[r2SCAN] N on O's site in amorphous InGaZnO4 (cooled at 3 K/ps), at an O site originally bonded to Zn at 1.97 Å, In at 2.10 Å, In at 2.27 Å, In at 2.45 Å (remark: a learned potential made the glass; not checked against measurements, and a related check on crystals missed; the RPA puts such levels lower in energy; one site in one model): transition level below conduction band (+1/-1) = 0.54 eV